DFT results

DFT-PBEsol predicts that MnAu2Ag6 [C2/m] has a density of states within about 0.2 eV of the Fermi level of 0.344 states/eV per atom, a spin polarisation near the Fermi level of -20.06 %, a shear modulus (Hill average) of 35.56 GPa, a Young's modulus (Hill average) of 97.70 GPa, a largest spin moment on one atom of 4.075 μB and a Poisson's ratio (Hill average) of 0.374.
DFT (r2SCAN) gives the (11-20) surface of SrLaCu2As2 [P-3m1] (4.2 Å film) a density of states within about 0.2 eV of the Fermi level of 0.802 states/eV per atom.
DFT (r2SCAN) predicts that the (10-10) surface of Ca3Mg4Y2 [P-3m1] (9.5 Å film) has a density of states within about 0.2 eV of the Fermi level of 1.075 states/eV per atom.
DFT-PBEsol predicts that the (100) surface of AuAg2SiSe4 [I-42m] (14.4 Å film) has a density of states within about 0.2 eV of the Fermi level of 0.555 states/eV per atom.
hybrid DFT (HSE06) predicts that NiCo3 (100) [I4/mmm, tetragonal] (d_slab = 7.0 Å) has a density of states within about 0.2 eV of the Fermi level of 0.217 states/eV per atom, a spin polarisation near the Fermi level of -10.36 % and a largest spin moment on one atom of 2.257 μB.
DFT (r2SCAN) predicts that HfB [Cmcm, orthorhombic] has a density of states within about 0.2 eV of the Fermi level of 0.425 states/eV per atom and a mean Fermi velocity of 5.141 10⁵ m/s.
HSE12s predicts that AlAuNb (11-20) [P-6m2, hexagonal] (d_slab = 6.6 Å) has a density of states within about 0.2 eV of the Fermi level of 0.606 states/eV per atom.
DFT-PBEsol predicts that Pt3Ru2 (10-11) [R-3m, rhombohedral] (d_slab = 9.4 Å) has a density of states within about 0.2 eV of the Fermi level of 1.312 states/eV per atom.
hybrid DFT (HSE06) predicts that In3CuPt2La3 (10-10) [P-62m, hexagonal] (d_slab = 20.0 Å) has a density of states within about 0.2 eV of the Fermi level of 0.548 states/eV per atom.
hybrid DFT (HSE06) gives the (110) surface of Pd5Zn6 [C2/m] (10.5 Å film) a density of states within about 0.2 eV of the Fermi level of 0.261 states/eV per atom.
DFT (LDA) gives InSn [I41/amd] (remark: doubtful) a density of states within about 0.2 eV of the Fermi level of 0.481 states/eV per atom.
DFT (LDA) predicts that the (001) surface of Zr2Nb2C3 [C2/m] (10.7 Å film) has a density of states within about 0.2 eV of the Fermi level of 0.664 states/eV per atom.
DFT-PBEsol predicts that a (11-20) film of TaWC2 (about 7 Å thick, with Ti for the outermost Ta) has a density of states within about 0.2 eV of the Fermi level of 0.512 states/eV per atom, a spin polarisation near the Fermi level of 5.38 % and a largest spin moment on one atom of 0.040 μB.
hybrid DFT (HSE06) gives Sn4SbP2 [R-3m] (remark: doubtful) a density of states within about 0.2 eV of the Fermi level of 0.293 states/eV per atom.
rVV10 predicts that Cu2RhTi (100) [I4/mmm, tetragonal] (d_slab = 7.1 Å) has a density of states within about 0.2 eV of the Fermi level of 0.648 states/eV per atom.
DFT (r2SCAN) predicts that a (001) film of Mo2Nb6Hf (~9 Å thick, indexed on the ordered crystal's axes, outermost Nb replaced by V) has a density of states within about 0.2 eV of the Fermi level of 1.099 states/eV per atom.